Computed values

Task: estimate the DFT-PBEsol result for Bi4Mn2AlCa in Pmm2, No. 25 (constrained to the CaMgMn2Bi4 lattice) (remark: doubtful: the result may have an error that comes from the set-up or the analysis).
Answer: mean distance from the Al site to its 12 nearest neighbours 3.218 Å